In₂N [P6₃mc, no. 186]
functional: OFR2
remark: doubtful: it includes the strain energy of another functional's geometry
energy of formation: 0.14 eV per atom

Zr₂NiRu [Pmc2₁, no. 26]
functional: r²SCAN
energy of formation: -0.48 eV per atom

Sr5BiPO2 [Cm]
functional: PBEsol+D3(BJ)
remark: doubtful: it includes the strain energy of another functional's geometry
energy of formation: -1.92 eV per atom

Pd2BiTe [P-6m2]
functional: rVV10
energy of formation: -0.30 eV per atom

BeCd₃S₄ [I4̄2m, no. 121]
functional: PET-OMat-S (machine-learned potential)
energy of formation: -0.72 eV per atom

MnGe [P6/mmm], spins ferromagnetic
functional: DFT-LDA
energy of formation: -0.13 eV per atom

UCo₂Si₂ [P4/nmm, no. 129]
functional: r²SCAN
remark: doubtful: the cell isn't fully relaxed
energy of formation: -0.57 eV per atom

Mg₂HgZnS₄ [R3m, no. 160], R3m ordering, 30% unlike pairs
functional: GGA-PBEsol
energy of formation: -0.93 eV per atom

YReFe₄ [F4̄3m, no. 216]
functional: MACE-MPA-0 (machine-learned potential)
energy of formation: 0.14 eV per atom

Ta₄NbFe [C2/m, no. 12]
functional: SevenNet-0 (machine-learned potential)
energy of formation: -0.02 eV per atom

Mg₂GdCu [I4/mmm, no. 139]
functional: r²SCAN
energy of formation: 0.08 eV per atom

Hg₃Al₂Se₆ [R3, no. 146]
functional: MACE-MPA-0 (machine-learned potential)
energy of formation: -0.48 eV per atom